DFT-r2SCAN run on In3S4 (space group I41/amd), Zr substituting for In (6-fold site), 1 in 12 (remark: doubtful: it includes the strain energy of another functional's geometry) finished: energy of substitution = -2.30 eV
SevenNet-0 (machine-learned potential) run on BaB2GeO6 (space group R-3), S substituting for O, 1 in 24 finished: energy of substitution = 3.98 eV
DFT-r2SCAN run on titanium tantalum aluminum carbide Ti4TaAl2C3 (space group R3m), Cl replacing C (site 3 of 3), 1 of 12 replaced finished: energy of substitution = 1.53 eV
PET-MAD-S 1.6 (machine-learned potential) run on lanthanum yttrium oxide (LaYO3) (space group P-6m2), Ba replacing La, 1 of 6 replaced finished: energy of substitution = 3.36 eV
DFT-HSE06 run on tantalum nickel telluride TaNi2Te3, Co replacing Ni (9-fold site) in a sheet, 1 of 12 replaced finished: energy of substitution = 1.24 eV
SevenNet-0 (machine-learned potential) run on zirconium titanium tantalum nitride ZrTi2TaN4 (space group P2/m), C replacing N (next to 2 Ta, 3 Ti and 1 Zr), 1 of 16 replaced finished: energy of substitution = 1.05 eV
DFT-PBEsol run on strontium tin oxide Sr4SnO6 (space group R-3c), Sb replacing Sn, 1 of 4 replaced finished: energy of substitution = 1.87 eV
DFT-PBEsol run on 4H-silicon carbide, Ge replacing Si (site 2 of 2), 1 of 16 replaced finished: energy of substitution = 1.34 eV
DFT-r2SCAN run on Na4CoO4 (space group P-1), Cl substituting for O (site 4 of 4), 1 in 16 (remark: not the ground state) finished: energy of substitution = 0.25 eV
DFT-HSE06 run on MAX-phase CGaTi2, Ge replacing C, 1 of 8 replaced finished: energy of substitution = 4.46 eV
DFT-PBEsol run on AlAs5Ga5Sb (space group Cm), Bi replacing Sb, 1 of 4 replaced finished: energy of substitution = 0.55 eV
PET-OMat-S (machine-learned potential) run on beryllium diphosphide (BeP2) (space group C2/c), Au replacing P (site 4 of 5), 1 of 32 replaced finished: energy of substitution = 1.69 eV